{"formula": "unbroken Si-O bond near the Si4O5N2-on-Si(001) interface", "case": "1.4 Å into the amorphous Si4O5N2 from interface 1, total charge 0, reaction: among the atoms of Si-O + H2, a step that breaks H-H and forms Si-H and O-H", "xc": "hybrid DFT (HSE06)", "remark": "one path at one site in one model; a more direct path may be much lower; not checked against measurements", "transition-state energy, ETS, with the bare neutral site and H2 in the gas phase as the energy zero [eV]": 2.75}
{"formula": "gas-phase oxidative addition CoCp(CO) + HBr → CoHCpBr(CO)", "xc": "ωB97X-D3(BJ)", "remark": "a species has a lower, rearranged form", "net atomic charge of Co in the product from Hirshfeld population analysis [e]": 0.04}
{"formula": "(0001) surface of β-Si3N4 with NH2 and NH coverages of 6.0 and 6.0 nm⁻²", "case": "Cl atom (in Cl4H5HfN3Ta; bonded to Ta; Cl-Ta 2.40 Å) of the adsorbed product of the step Hf-N-H* + TaCl5 → Hf-N-TaCl4* + HCl (earlier: HfCl4 binds at N-H and loses Cl as HCl, then NH3 replaces the grafted group's Cl with NH2, releasing HCl (three times)), adsorbate coverage of 0.67 per nm²", "xc": "r2SCAN ΔSCF on r2SCAN+rVV10 geometries", "remark": "not checked against measurements; the product may have lower forms", "Cl 2p3/2 binding energy shift with respect to the mean Cl bonded to Ta in the free TaCl5 molecule (5 atoms) [eV]": -4.72, "initial-state contribution to the Cl 2p3/2 core-level shift relative to Cl bonded to Ta in gaseous TaCl5, a mean over 5 such atoms [eV]": -3.88, "ΔBE_final(Cl 2p3/2) vs. Cl bonded to Ta in gas-phase TaCl5, averaged over 5 atoms of this kind [eV]": -0.84}
{"formula": "gas-phase silylation Rh(hfac)(CO)2 + SiH2Cl2 → Rh(SiHCl2)(CO)2 + Hhfac", "case": "Hhfac: hexafluoroacetylacetone (enol), hfac: hexafluoroacetylacetonate", "xc": "ωB97X-D3(BJ)", "internuclear separation of the reacting Rh–O bond in the first reactant [angstrom]": 2.05, "Mayer bond order of the reacting Rh-O bond in the first reactant": 0.74, "Rh partial charge in the first reactant (Hirshfeld scheme) [e]": 0.25, "d(H–Si) of the reacting bond in the second reactant [angstrom]": 1.47, "Mayer bond order of the second reactant's reacting hydrogen–silicon bond": 0.94}
{"formula": "amorphous In-Zn oxide (In:Zn = 1:2)", "case": "O atom (bonded to 1 In and 3 Zn; 1.62 Å from the defect) at interstitial H (charge -1; as a hydroxyl; nearest metals Zn at 2.2 Å, Zn at 2.4 Å, Zn at 2.5 Å, Zn at 2.5 Å and Zn at 2.6 Å)", "xc": "LAK on r2SCAN geometries", "remark": "such values missed their lab check; a learned potential made the glass; it may ionize in a larger cell; metals trap two of the electrons, and in HSE06 such forms are almost never as stable as charge +1; includes a lasting rearrangement of the glass", "nuclear quadrupole coupling constant C_Q of ¹⁷O [MHz]": -2.53}
{"formula": "amorphous multicomponent oxide with In, Ga and Zn cations in a mole ratio of 1:3:2", "case": "O atom (bonded to 1 In, 1 Ga and 1 Zn; to 2 In and 1 Ga without the defect; 2.08 Å from the defect) at an O vacancy (charge +2; the missing O was bonded to 2 In, 1 Ga and 1 Zn; nearest metals Zn at 2.2 Å, In at 2.3 Å, In at 2.3 Å, Ga at 2.9 Å and Ga at 3.2 Å)", "xc": "DFT (r2SCAN)", "remark": "such values missed their lab check; a learned potential made the glass", "nuclear quadrupole coupling constant C_Q of ¹⁷O [MHz]": 4.74, "electric-field-gradient (EFG) asymmetry η": 0.51}
{"formula": "Pca2₁ Hf0.5Zr0.5O2 with La on 6.25% and P on 6.25% of the cation sites", "case": "0 GPa, one Hf14Zr14La2P2O64 quasirandom supercell, lowest of the unconstrained ferroelectric switching paths found, 32 formula units", "xc": "r2SCAN+rVV10", "remark": "not checked against measurements; the polar phase is strongly distorted; a more distorted form of the stress-free polar phase is lower; the path passes a structure below both polar states; its saddle is one of uniform reversal", "polarisation switching barrier [meV per formula unit]": 3.4}
{"formula": "Si–N bond cleavage by H3PO4 together with H3O⁺ in the silicon nitride cluster model Si(NH2)2F-N(SiH3)2 in aqueous solution", "case": "reactants plus 3 explicit H2O, preformed etchant complex conc. 1 M, associative mechanism", "xc": "LC-ωPBE-D3(BJ)/SMD//B3LYP-D4", "remark": "this method missed its lab check; no saddle was found, so a constrained structure stands in for it", "ΔG_TS1 relative to the sum of the isolated reactants (Si–O bond making, T = 25 °C) [kJ/mol]": -5.1, "ΔG(TS3, Si–O formation) vs. separated reactants at 25 °C [kJ/mol]": -64.3}
{"formula": "corundum (aluminum oxide)", "case": "oxygen-silicon pair (O_i–Si_Al), charge -3, C1 symmetry, atom: the defect's O, with 4 Al and 1 O as neighbours", "xc": "DFT (r2SCAN)", "remark": "may depend on the cell's size and k-points", "Einstein frequency along the stiffest axis (all other atoms fixed) [1/cm]": 720, "second-highest vibrational wavenumber from the single-atom partial Hessian (all other atoms frozen) [1/cm]": 604, "Einstein-oscillator wavenumber ν̃_E for one atom vibrating along its axis of smallest force constant in an otherwise rigid lattice [1/cm]": 542}
{"formula": "reaction AlH(hfac)* → Al(hfac)* + H* on Al/Cu-terminated η2-CuAl(001) (axes b < c < a)", "case": "hfac: hexafluoroacetylacetonate", "xc": "RPBE//rev-vdW-DF2", "remark": "this method puts whole depositions too far uphill", "ΔEr (each adsorbed species calculated separately) [eV]": 0.54}
{"formula": "4H-silicon carbide", "case": "beryllium-on-carbon substitution, polytype 4H, quasicubic (k) C lattice site, defect charge -1, total spin 1/2, point group ≈ Cs", "xc": "PBEsol on HSE06 geometries", "total spin population on the Be atoms [electrons]": 0.29, "total spin population on the C atoms [electrons]": 0.34, "total spin population on the Si atoms [electrons]": 0.37}
{"formula": "(010) β-Ga2O3 hydroxylated to 5.8 bridging and 5.8 terminal OH/nm²", "case": "O atom (in C9H21O3Ti; bonded to C and Ti; accepting an H bond from O; one of 3 alike) of the adsorbed product of the step O-H* + Ti(OiPr)4 → O-Ti(OiPr)3* + iPrOH, adsorbate coverage of 0.73 per nm²", "xc": "PBEsol ΔSCF on r2SCAN+rVV10 geometries", "remark": "not checked against measurements; the product may have lower forms", "core-level O 1s binding-energy shift relative to O bonded to C and Ti in gaseous Ti(OiPr)4 [eV]": 0.00}
{"formula": "near-interface N vacancy in SiO2/GaN(1-100)", "case": "GaN side of interface 2, depth 1.8 Å, 4 Ga first neighbours", "xc": "hybrid DFT (HSE06)", "remark": "one site in one model; shallow levels aren't counted; the defect moves or rebonds away from this site; a charge may be bound only by the small cell", "equilibrium charge state with EF = E_VBM of GaN [e]": 3}
{"formula": "a single W adatom on Ta(110) with Zr in a quarter of its top layer", "xc": "DFT (PBEsol)", "remark": "the same calculation in r2SCAN+rVV10 missed its lab check on metal adatoms; the added element's arrangement is assumed", "energy change on adsorbing an isolated atom on the surface (negative if bound) [eV]": -7.339}
{"formula": "amorphous indium zinc oxide with an atomic In:Zn ratio of 5:1", "case": "O atom (bonded to 3 In; 2.73 Å from the defect) at two interstitial H from a split H2 (charge 0; as one H on metal and a hydroxyl; the metals nearest to either H are In at 1.8 Å, Zn at 2.3 Å, In at 2.6 Å, In at 2.8 Å and In at 3.2 Å)", "xc": "LAK on r2SCAN geometries", "remark": "such values missed their lab check; a learned potential made the glass", "nuclear quadrupole coupling constant C_Q of ¹⁷O [MHz]": 3.00}
{"formula": "hydroxylated m-HfO2(-111) surface with 2.3 nm⁻² terminal and 2.3 nm⁻² bridging OH", "case": "reaction O-H* + SnCl4 → O-SnCl3* + HCl (first ligand exchange), in-plane supercell area of 1.31 nm²", "xc": "RPBE//r2SCAN+rVV10", "remark": "r2SCAN+rVV10 missed its lab check on barriers; a lower path may exist", "activation energy Ea measured from the adsorbed state [eV]": 1.06, "ETS relative to the separated reactants [eV]": 1.14, "backward barrier from an intermediate [eV]": 1.10, "maximum rise in energy from any state to a later one on the full reaction and desorption profile [eV]": 1.14}
{"formula": "bare cubic TaN(100), distorted", "case": "surface Ta atom (bonded to H and 5 N; 0.7 Å below the adsorbate-free surface's top heavy atom; one of 2 alike) beside intact adsorbed SiH2(NEt2)2, coverage 0.65 per nm²", "xc": "PBEsol ΔSCF on r2SCAN+rVV10 geometries", "remark": "its lab check passed, but had no case like this; the thin slab distorts; the surface is metastable, as it has a lower form; the slab is probably too thin, so it may be 0.4 eV off; its calibration, in a metal, may not carry over", "Ta 4f7/2 core-level binding energy (CLBE, Fermi-level reference, aligned to one measured peak) [eV]": 23.56}
{"formula": "bare W(110) slab", "case": "B atom (in B2H5; bonded to 4 H and B) of the adsorbed product of the step B2H6 → H* + B2H5* (B2H6 dissociates at its B-H bond), adsorbate coverage of 0.88 per nm²", "xc": "r2SCAN ΔSCF on r2SCAN+rVV10 geometries", "remark": "not checked against measurements; the product may have lower forms", "work-function-corrected B 1s BE shift (adsorbate-free surface Φ added) relative to B bonded to 4 H and B in gas-phase B2H6 [eV]": -3.49, "B 1s XPS shift, initial-state part (ref. B bonded to 4 H and 1 B in B2H6 gas, Φ of adsorbate-free surface added) [eV]": 0.07, "final-state term of the B 1s CLS (ref. B bound to 4 H and B in B2H6 gas, adsorbate-free surface WF added) [eV]": -3.56}
{"formula": "amorphous In-Ga-Zn oxide (In:Ga:Zn = 3:2:1)", "case": "O atom (bonded to 4 In; to 3 In without the defect; 2.92 Å from the defect) at an O vacancy (charge +2; the missing O was bonded to 2 In, 1 Ga and 1 Zn; nearest metals Ga at 2.0 Å, In at 2.1 Å, Zn at 2.2 Å, In at 2.2 Å and In at 3.4 Å)", "xc": "DFT (r2SCAN)", "remark": "such values missed their lab check; a learned potential made the glass", "nuclear quadrupole coupling constant C_Q of ¹⁷O [MHz]": -3.55, "electric-field-gradient (EFG) asymmetry η": 0.87}
{"formula": "am-InGaZnO4", "case": "Zn atom (bonded to 4 O; 2.55 Å from the defect) at an O vacancy with one H 2.2 Å away (charge -1; as H on metal; the missing O was bonded to 1 In, 1 Ga and 1 Zn; the metals nearest to the vacant site are In at 1.6 Å, Ga at 1.7 Å, Zn at 2.5 Å, Zn at 2.7 Å and Ga at 3.7 Å)", "xc": "DFT (r2SCAN)", "remark": "not checked against measurements; a learned potential made the glass; metals trap two of the electrons, and in HSE06 such forms are almost never as stable as charge +1; without the cell's charged background, about 0.2 eV higher per unit of positive charge; with the core hole its sign may differ", "initial-state Zn 1s core-level shift (CLS) from the mean Zn binding energy in the defect-free film [eV]": 0.31, "initial-state Zn 1s core-level shift (CLS) from the same atom's binding energy in the pristine structure [eV]": 0.52}
{"formula": "bare SnO2(110) in the rutile structure", "case": "band of the antisymmetric Sn-O stretch of O bonded to Mo and three Sn (the higher in wavenumber of 2 such; one mode per cell) at the reacting site after the step MoO2Cl2 → MoO2Cl* + Cl*, in-plane cell area of 1.3 nm²", "xc": "DFT (PBEsol)", "remark": "such values missed their lab check in r2SCAN+rVV10; the product may have lower forms; less sure, as it couples to atoms that were held", "ω_harm [1/cm]": 614}
{"formula": "Se-doped In2O3 (Ia-3, 4.17% of O sites substituted, 1.9×10²¹ cm⁻³)", "case": "regularly spaced neutral dopants, constrained to the pristine r2SCAN cell, no SO coupling", "xc": "HSE06 on r2SCAN geometries", "remark": "not checked against measurements", "theoretical mean energy of the lowest Se p level in the gap (above the valence band edge) [eV]": 0.46, "theoretical bottom of the lowest Se p level in the gap (above the valence band edge) [eV]": 0.32, "theoretical top of the lowest Se p level in the gap (above the valence band edge) [eV]": 0.62, "filling of the lowest Se p level in the gap [%]": 100, "share on Se of the lowest Se p level in the gap [%]": 29}
{"formula": "Ta3N5 in non-crystalline form", "case": "reaction Ta-N + CH3OH → Ta-OCH3 + H-N of one molecule with one Ta-N bond, for one 1.98 Å Ta–N bond chosen for its low-energy transition state, attacked Ta coordinated by 5 N, leaving N by 3 Ta, Ta–N–Ta angles 95° and 159° to that bond", "xc": "r2SCAN+rVV10", "remark": "this method missed its lab check on reaction energies; a learned potential made the glass; the search is unsure in glasses with a metal; the attacked bond doesn't fully break", "reaction energy relative to the gas-phase molecule and the pristine glass (negative = exothermic) [eV]": 0.52}
{"formula": "polar orthorhombic (Pca21) HfO2 with Y on 12.5% of the cation sites and compensating vacancies on 3.12% of the O sites", "case": "clamped to the polar phase's (111) plane at +2% biaxial strain, in its own lowest orientation, one quasi-random Hf28Y4O62 cell", "xc": "DFT (r2SCAN)", "remark": "not checked against measurements", "total energy relative to the ferroelectric orthorhombic (Pca2_1) film [meV per formula unit]": 0.0}
{"formula": "α-cristobalite SiO2(101) with 4.9 single silanols per nm²", "case": "band of the bend of OH bonded to Si (mixed with the Si-O stretch of OH bonded to Si; motion of the slab's own bonds; the higher in wavenumber of 2 such; one mode per cell) at the reacting site before the step Ga-O-H* + HfCl4 → Ga-O-HfCl3* + HCl (earlier: GaMe3 binds at O-H and loses Me as CH4, then H2O replaces the grafted group's Me with OH, releasing CH4 (twice)), 1.6 nm² cell", "xc": "DFT (PBEsol)", "remark": "not checked against measurements; another conformer than in r2SCAN+rVV10; rough, from few k-points", "per-cell infrared absorption intensity summed over x and y in the surface plane [km/mol]": 90}
{"formula": "near-interface Si-O bond in amorphous SiO2/β-Ga2O3(-201)", "case": "1.7 Å into the amorphous SiO2 from interface 1, total charge 0, reaction: Si-O + H2 → Si-H + H-O", "xc": "RPBE", "remark": "one path at one site in one model; the bonds that change differ from those named; an end point may not be fully relaxed; the reactants have a lower arrangement; not checked against measurements", "IS energy referenced to the separated reactants, neutral site and gas-phase H2 [eV]": 1.13}
{"formula": "the gas-phase dissociative ionization e⁻ + AsH2(NiPr2) → AsH(NiPr2)⁺ + H + 2 e⁻", "xc": "ωB97M-V//ωB97X-D3(BJ)", "remark": "not checked against measurements", "Eth (thermochemical, 0 K) [eV]": 9.21}
{"formula": "clean (-111)-oriented monoclinic ZrO2 surface", "case": "C atom (in CH3S; bonded to 3 H and S) of reacted MeSH (split into CH3S (on Zr) and H (on O)), adsorbate coverage of 0.75 per nm²", "xc": "r2SCAN+rVV10", "remark": "other products may be lower", "shortest C–H bond [angstrom]": 1.09, "longest C–H bond length [angstrom]": 1.10, "carbon–sulfur bond length [angstrom]": 1.82, "vertical distance above the highest heavy atom of the adsorbate-free surface [angstrom]": 1.9}
{"formula": "amorphous CoSi", "case": "melt-quenched, begun with parallel moments, atoms at rest, two spin channels in parallel", "xc": "r2SCAN + Kubo-Greenwood on PBEsol geometries", "remark": "the same calculation in PBEsol missed its lab check on glasses; spin mixing could raise it; the true value may be far higher, owing to localization; this functional tends to overestimate metals' moments; a learned potential made the glass", "residual (temperature-independent) part of the resistivity [μΩ-cm]": 363}
{"formula": "gas-phase dissociative ionization e⁻ + Hf(NiPr2)(OMe)3 → Hf(NiPr2)(OMe)2 + OCH3⁺ (rearranged) + 2 e⁻", "xc": "ωB97M-V//ωB97X-D3(BJ)", "remark": "not checked against measurements", "Eth (thermochemical, 0 K) [eV]": 12.33}
{"formula": "amorphous In-Ga-Zn oxide (In:Ga:Zn = 2:3:1)", "case": "Ga atom (bonded to 5 O; 3.80 Å from the defect) at an O vacancy holding one H (charge +1; as H on metal; the missing O was bonded to 1 In, 1 Ga and 1 Zn; nearest metals In at 1.7 Å, Zn at 2.1 Å, Ga at 2.4 Å, In at 3.2 Å and In at 3.4 Å)", "xc": "DFT (r2SCAN)", "remark": "such values missed their lab check; a learned potential made the glass; includes a lasting rearrangement of the glass; the sign means little, as η is near 1", "NQCC C_Q for Ga-71 [MHz]": 10.3, "electric-field-gradient (EFG) asymmetry η": 0.93}
{"formula": "amorphous In-Ga-Zn oxide (In:Ga:Zn = 3:1:1)", "case": "O atom (neighbours Zn at 2.00 Å (which has 4 O), In at 2.10 Å (6 O), In at 2.17 Å (3 O); 2.48 Å from the defect) at an O vacancy with one H 2.7 Å away (charge -1; as H on metal; the missing O was bonded to 4 In; the metals nearest to the vacant site are In at 1.9 Å, In at 2.3 Å, In at 2.6 Å, In at 2.7 Å and In at 2.8 Å)", "xc": "HSE06 ΔSCF on r2SCAN geometries", "remark": "not checked against measurements; a learned potential made the glass; it may ionize in a larger cell; metals trap two of the electrons, and in HSE06 such forms are almost never as stable as charge +1; without the cell's charged background, about 0.2 eV higher per unit of positive charge", "ΔBE(O 1s) relative to the O mean in the defect-free film [eV]": -1.02}